Calculated properties

r2SCAN gives AsBa₂O₆Sb [#8] a density of 6.257 g/cm³, a mean distance to the nearest neighbour of 2.057 Å, a lattice constant a of 10.44 Å, a lattice constant b of 5.845 Å, a lattice constant c of 10.42 Å and a β of the conventional cell of 108.7 °.